First-principles data

Formula; Space group; Method; Position of the strongest Raman peak (HSE06) [1/cm]; Raman scattering efficiency of the strongest peak above 50 cm⁻¹ (HSE06) [10⁻⁹ per cm and steradian]; Total Raman dS/dΩ (HSE06, non-LO modes with ω > 50 cm⁻¹) [10⁻⁹ per cm and steradian]; Integrated intensity of the strongest Raman mode normalized to the total spectral area, calculated with HSE06 [%]; Highest zone-centre vibrational wavenumber from HSE06, excluding the LO shift [1/cm]
monoclinic CaLa(PO4)F2; #9; HSE06 hybrid DFT; 964; 21.2; 132.9; 16; 1092